First-principles data

Task: estimate the DFT-PBEsol result for the neutral V_Ta defect (site 1 of 2) in ordered Hf0.5Ti0.5TaO4 (space group Cm, monoclinic) (36-atom supercell).
Answer: D(E) averaged from about 0.4 eV below to about 0.4 eV above EF 0.149 states/eV per atom

Task: estimate the HSEsol result for Ta2Nb10Sn3As (space group Pmmm).
Answer: D(E) averaged from about 0.4 eV below to about 0.4 eV above EF 0.738 states/eV per atom

Q: What does DFT-r2SCAN give for the neutral V_O defect (next to 1 Ag and 3 Ga) in Ag2CrGaO4 (space group C2/m, monoclinic) (32-atom cell, μi = μi(pure element))?
A: The formation energy is 4.26 eV.

Task: estimate the r²SCAN+D3(BJ) result for the Br_Se defect (site 1 of 4) in TiZr2TaSe8 (space group C2/m, monoclinic) (1-in-16 replacement).
Answer: D(E) averaged from about 0.4 eV below to about 0.4 eV above EF 0.294 states/eV per atom

Q: What does DFT (LDA) give for the neutral In_i defect in In3PAs2 (space group Cm, monoclinic) (36-atom supercell)?
A: The calculated E_LUMO − E_HOMO is 0.000 eV.

Task: estimate the r²SCAN+rVV10 result for the Ga_V defect in zircon-type LuVO4 (space group I41/amd, tetragonal) (1-in-6 replacement).
Answer: calculated maximum bandgap in the neighbourhood of the Fermi energy 2.849 eV and calculated E_LUMO − E_HOMO 0.000 eV
Experimentally, undoped LuVO4 (I41/amd) has a band gap of 3.8 eV (single crystal).

Q: What does DFT-r2SCAN give for YbAu4 (space group C2/m, monoclinic)?
A: The unit-cell edge length a is 9.443 Å, the unit-cell edge length b is 4.274 Å and the unit-cell parameter c is 6.678 Å.

Q: What does vdW-DF2 give for the neutral V_Cu defect in Pt2NiCuAl2 (space group R3m, rhombohedral) (24-atom supercell)?
A: The D(E) averaged from about 0.4 eV below to about 0.4 eV above EF is 0.557 states/eV per atom.

Q: What does sX-LDA give for the Rb2LiAlF6(11-20) surface (space group P-3m1, trigonal) (d_slab = 11.7 Å)?
A: The calculated smallest direct gap is 8.007 eV.

Q: What does PBEsol+D3 give for K2Au4AsPSe8 (space group P222, orthorhombic) (remark: doubtful: it includes the strain energy of another functional's geometry)?
A: The E_mix (ref. KAu2PSe4 and KAu2AsSe4, both I222) is 0.259 meV/atom.

Q: What does DFT-r2SCAN give for the Hf_Zr defect in ZrNb2CN2 (space group P-3m1, trigonal) (1-in-4 replacement) (remark: doubtful)?
A: The energy of substitution is 0.03 eV.

Q: What does DFT-PBEsol give for the neutral H_i defect in LaTa4O12 (space group Im-3m, cubic) (34-atom supercell)?
A: The D(E) averaged from about 0.4 eV below to about 0.4 eV above EF is 0.378 states/eV per atom.